DD-r2SCAN predicts that W replacing Hf neighboring the H interstitial in monoclinic HfO2 (net magnetization 2 μB (q = -1), 1 μB (q = -2), metastable geometry for q = -2) (remark: the host also self-traps holes; such values missed their lab check) has a classical (Franck-Condon) emission energy for radiative hole capture at charge -2 of 4.84 eV. DFT (r2SCAN) predicts that vanadium (V, which isn't a vacancy) on Ga's site in β-Ga2O3 (C2/m) (on the Ga site with 6 O neighbours at a mean 2.00 Å, net spin 0 μB at charge +2 and 1 μB at charge +1, in a metastable form at charge +2) (remark: such energies were too low in their lab check) has a vertical luminescence energy for conduction-band electron capture, initial defect charge +2 of 1.32 eV. HISS gives Zn on In's site next to a vacancy of In in bixbyite In2O3 (Ia-3) (on the In site with 6 O neighbours at a mean 2.18 Å and the In site with 6 O neighbours at a mean 2.19 Å, net spin 3 μB at charge +1 and 2 μB at charge 0) (remark: the same atoms are lower as another defect; the spin is unsure; such values missed their lab check) a vertical luminescence energy for conduction-band electron capture, initial defect charge +1 of 1.00 eV and a vertical optical ionization energy, electron to the conduction band, initial charge state 0 of 3.43 eV. HISS gives S replacing C neighboring a vacancy on the C sublattice in 4H-SiC (on a hexagonal C lattice site and a quasi-cubic C lattice site, respectively, total spin moment 1 μB in the +3 charge state and 0 μB in the +2 charge state) (remark: the pair isn't bound at some charges; such values missed their lab check) a vertical luminescence energy for conduction-band electron capture, initial defect charge +3 of 2.14 eV, a vertical optical ionization energy, electron to the conduction band, initial charge state +2 of 3.45 eV, a classical (Franck-Condon) emission energy for radiative hole capture at charge +2 of 0.23 eV and a vertical excitation energy from the VBM to the defect level, initial charge state +3 of 1.54 eV. hybrid DFT (HSE06) predicts that Se replacing O in m-ZrO2 (O site, CN = 4 (Zr), d_avg = 2.21 Å, M = 0 μB (q = +4), 1 μB (q = +3), metastable at q = +3) (remark: it has rearranged away from the named sites; one charge is never the lowest (negative U); the host also self-traps holes; such energies were too low in their lab check) has a classical (Franck-Condon) emission energy for radiative hole capture at charge +3 of 0.68 eV and a vertical excitation energy from the VBM to the defect level, initial charge state +4 of 4.65 eV. DD-r2SCAN gives Al replacing Ge in quartz-type GeO2 (net magnetization 2 μB (q = +1), 1 μB (q = 0), metastable geometry for q = +1) (remark: such values missed their lab check) a vertical luminescence energy for conduction-band electron capture, initial defect charge +1 of 4.54 eV, a vertical optical ionization energy, electron to the conduction band, initial charge state 0 of 7.49 eV, a classical (Franck-Condon) emission energy for radiative hole capture at charge 0 of 0.34 eV and a vertical excitation energy from the VBM to the defect level, initial charge state +1 of 3.29 eV. HISS predicts that La replacing Zr in ordered Hf0.5Zr0.5O2 (Pc) (μ_tot(q = 0) = 1 μB, μ_tot(q = -1) = 0 μB) (remark: the same atoms are lower as another defect; such values missed their lab check) has a vertical luminescence energy for conduction-band electron capture, initial defect charge 0 of 3.58 eV. DD-r2SCAN predicts that vanadium replacing Ti in tetragonal SrTiO3 (μ_tot(q = +1) = 0 μB, μ_tot(q = 0) = 1 μB) (remark: depends on the cell's size; may include a distortion of the host itself; such values missed their lab check) has a vertical luminescence energy for conduction-band electron capture, initial defect charge +1 of 0.50 eV, a vertical optical ionization energy, electron to the conduction band, initial charge state 0 of 2.80 eV, a classical (Franck-Condon) emission energy for radiative hole capture at charge 0 of 0.95 eV and a vertical excitation energy from the VBM to the defect level, initial charge state +1 of 3.25 eV. DD-r2SCAN gives Zn replacing Ti in anatase (TiO2) (μ_tot(q = +2) = 2 μB, μ_tot(q = +1) = 1 μB) (remark: the same atoms are lower as another defect; such values missed their lab check) a vertical luminescence energy for conduction-band electron capture, initial defect charge +2 of 1.72 eV. DFT (r2SCAN) predicts that Li on Zn's site next to N on O's site in InGaZnO4 (P2/m) (with its cations ordered, on the O site with 2 Ga + 2 Zn neighbours at a mean 2.03 Å, net spin 2 μB at charge +2 and 1 μB at charge +1, in a metastable form at charge +2) (remark: one charge is never the lowest (negative U); one charge would lose its carrier to a band; such energies were too low in their lab check) has a vertical luminescence energy for conduction-band electron capture, initial defect charge +2 of 0.50 eV and a vertical excitation energy from the VBM to the defect level, initial charge state +2 of 1.29 eV. DD-r2SCAN gives Ca on La's site in rhombohedral LaAlO3 (R-3c) (net spin 1 μB at charge 0 and 0 μB at charge -1) (remark: such values missed their lab check) a vertical luminescence energy for conduction-band electron capture, initial defect charge 0 of 4.34 eV and a vertical excitation energy from the VBM to the defect level, initial charge state 0 of 1.90 eV. hybrid DFT (HSE06) gives Au on Si's site next to interstitial C in diamond cubic Si (Fd-3m) (net spin 1 μB at charge 0 and 0 μB at charge -1) (remark: the spin is unsure; the same atoms are lower as another defect; may be a broken-symmetry spin state; such energies were too low in their lab check) a vertical luminescence energy for conduction-band electron capture, initial defect charge 0 of 0.46 eV, a vertical optical ionization energy, electron to the conduction band, initial charge state -1 of 0.65 eV, a classical (Franck-Condon) emission energy for radiative hole capture at charge -1 of 0.50 eV and a vertical excitation energy from the VBM to the defect level, initial charge state 0 of 0.68 eV.